DFT results

The reaction O-H* + Mo(PhEt)2 → O-Mo(PhEt)(PhEt·H)* (Mo(PhEt)2 = bis(ethylbenzene)molybdenum) on amorphous HfO2 with 6.7 OH per 100 Å² of surface (1.19 nm² slab cell, gas phase at 10 Pa) was studied in transition-state theory on rev-vdW-DF2//r²SCAN+rVV10 (remark: this method missed its lab check on sticking probabilities; a lower path may exist; crowded by its periodic images; one patch of a glass that a learned potential made), where its Arrhenius activation energy Ea with the adsorbed state as initial state, T = 250 °C equals 1.46 eV, its log10 k_fwd (k_fwd in s⁻¹, adsorbed reactant) at 250 °C equals -2.1, its log10(k_−1/s⁻¹) for the reverse step at 250 °C equals 4.0 and its log10 of the gross forward rate per site in s⁻¹ at 250 °C, not corrected for the reverse reaction equals -5.9.